Simulation summary

With PBEsol+D3, we obtain for the (001) facet of Ca5Se4Te (I4/m) (9.0 Å thin film) an ionization energy of 4.53 eV.
With HSE, we obtain for the (110) facet of Hg2InSe (C2/m) (3.9 Å thin film) an ionization energy of 4.80 eV.
With r²SCAN, we obtain for the (10-10) facet of BaTiV2O8 (P-3m1) (4.8 Å thin film) an ionization energy of 4.19 eV.
With HSE, we obtain for a film, in (100) orientation, of HgZnSe2 (approximately 11 Å in thickness, {10-10}-oriented in the parent hexagonal frame, sulfur in place of the outermost selenium) an ionization energy of 6.23 eV.
Calculations on the (11-20) facet of Mg2HgZn2Se5 (R3m) (4.1 Å thin film) with HSE yield an ionization energy of 6.39 eV.
Calculations on the (11-20) surface of CsMnInCl6 (P312) (6.5 Å film) with r2SCAN+rVV10 yield an ionization energy of 6.71 eV.
Calculations on the (010) facet of In3GaN2As2 (Cm) (5.7 Å thin film) with EV93 yield an ionization energy of 4.60 eV.
Calculations on the (010) surface of Ca2AlTaO6 (P21/c) (5.4 Å film) with HSE yield an ionization energy of 5.99 eV.
In experiments on HgS (phase not stated), the ionisation energy is 5.9 eV (photoelectric threshold). Calculations on the (100) facet of HgS (mercury(II) sulfide) (Pmn21) (3.8 Å thin film) with LDA yield an ionization energy of 5.52 eV.
With optB86b-vdW, we obtain for the (11-20) facet of HgSbP (P3m1) (9.6 Å thin film) an ionization energy of 4.34 eV.
Calculations on the (010) facet of InGaAl3Sb5 (Imm2) (4.4 Å thin film) with GGA-PBEsol yield an ionization energy of 4.94 eV.
Calculations on the (010) facet of Ag2AlF5 (Immm) (14.0 Å thin film) with GGA-PBEsol yield an ionization energy of 6.82 eV.
With TASK, we obtain for the (100) facet of tetragonal barium dioxide (I4/mmm) (3.8 Å thin film) an ionization energy of 3.85 eV.
With r2SCAN+rVV10, we obtain for the (11-20) surface of Mg2Zn3S4Te (R3m) (7.9 Å film) an ionization energy of 5.93 eV.
Calculations on the (101) facet of Zr2BiO2 (I4/mmm) (7.1 Å thin film) with r²SCAN yield an ionization energy of 2.64 eV.
With r²SCAN, we obtain for the (010) facet of BiNbO4 (bismuth orthoniobate) (C2/c) (5.6 Å thin film) an ionization energy of 7.83 eV.
With r2SCAN+D3(BJ), we obtain for an ultrathin sheet of NbPo2H (R3m) (number of layers: 2) an ionization energy of 4.46 eV.
Calculations on the (110) surface of Bi3Te2Se2 (C2/m) (8.3 Å film) with GGA-PBEsol yield an ionization energy of 4.19 eV.
Calculations on the (001) surface of KLiCu2Cl4 (I222) (8.0 Å film) with rev-vdW-DF2 (remark: doubtful: the result may owe much to the strain of another method's geometry) yield an ionization energy of 5.58 eV.
With HISS+SOC, we obtain for the (100) facet of HfSn2GeO8 (Cmmm) (9.9 Å thin film) an ionization energy of 8.62 eV.
Calculations on the (010) facet of ZnSnPSb (Cc) (8.4 Å thin film) with vdW-DF-C09 yield an ionization energy of 4.85 eV.
Calculations on the (11-20) facet of Ca2MgS3 (P-3m1) (9.7 Å thin film) with HISS yield an ionization energy of 5.38 eV.
Calculations on a film, in (110) orientation, of ZrTiO4 (zirconium titanate) (t_film ≈ 7 Å, surface ∥ parent {100}_tet, Se replacing the outermost O) with r²SCAN yield an ionization energy of 5.63 eV.
With AM05, we obtain for the (100) facet of Ba2NiB2O6 (C2/m) (12.3 Å thin film) an ionization energy of 2.96 eV.